Computed values

| Formula | Space group | System | Theory | Remark | Result |
|---|---|---|---|---|---|
| Rb₂TaSCl₅ | I4mm, #107 | - | HSE06 | - | computed largest E_g near the Fermi energy 3.467 eV; computed energy separation between the highest filled and lowest empty states 3.467 eV |
| Mn₃P | - | (001) film, about 9 Å thick, with Fe for the outermost Mn | PBEsol | doubtful | DOS within ~0.2 eV of E_F 0.895 states/eV per atom; spin polarization near E_F -3.13 %; maximum site-projected spin moment 2.624 μB |
| MgLaIrGe₂ | - | (100) film, about 12 Å thick, with Sc for the outermost La | HSE06 | - | computed E_g 0.0 eV |
| Mg3Zn8Ga | Cm | neutral Zn vacancy (site 5 of 6), 36-atom cell, from the pure elements | HSE06 | doubtful: it includes the strain energy of another functional's geometry | formation enthalpy -0.1 eV |
| SrAu2Ga | P63/mmc | (10-10) surface, 11.7 Å film | MS-PBEl | - | workfunction 3.3 eV |
| Rb₂VAs₂ | Ibam, #72 | Ta_V, 1 in 6 | PBEsol | doubtful: it relaxed to a cell whose proportions differ from the given one's by over 8% | total magnetic moment per cell 6 μB; maximum site-projected spin moment 1.325 μB |
| Hf₆O | P3̄1m, #162 | Hᵢ[0], 28-atom cell, Hf-rich | PBEsol | - | formation enthalpy -0.5 eV |
| Ti₄NiPt₃Ge₄ | P4̄3m, #215 | - | r2SCAN+rVV10 | - | computed E_g 0.8 eV |
| Fe₃Al(101̄1) slab | P6₃/mmc, #194 | 9.0 Å film | MGGAC | - | DOS within ~0.2 eV of E_F 0.499 states/eV per atom; spin polarization near E_F -28.19 %; maximum site-projected spin moment 3.003 μB |
| Sr2TcO4 | I4/mmm | (001) surface, 12.8 Å film | r²SCAN | - | workfunction 1.9 eV |
| CdAlSbS | R3m, #160 | - | PBEsol | - | compression modulus 55 GPa |
| MgPtPdAg | Pmmm | neutral Mg-on-Pd antisite, 32-atom cell | r²SCAN | - | DOS within ~0.4 eV of E_F 0.300 states/eV per atom |
| Ti₄As₃ | I4̄3d, #220 | - | rMS-RPBEl | - | DOS within ~0.4 eV of E_F 0.765 states/eV per atom |
| SnGe₄SSe₄ | Cm, #8 | - | PBEsol | - | lattice parameter a 6.955 Å; lattice parameter b 3.941 Å; c 16.36 Å; density ρ 5.650 g/cm3; average distance from each atom to its closest neighbor 2.645 Å; mean separation ⟨d⟩ between selenium and its 3 closest neighbors 2.682 Å |
| ScFe₄Ga | F4̄3m, #216 | Cu_Fe, 1 in 16 | r²SCAN | - | DOS within ~0.4 eV of E_F 0.724 states/eV per atom; spin polarization near E_F -31.65 %; total magnetic moment per cell 33.22 μB; maximum site-projected spin moment 2.567 μB |
| Rb₄SSe | P4/mmm, #123 | - | HSE06 | - | volume 41 Å3/atom |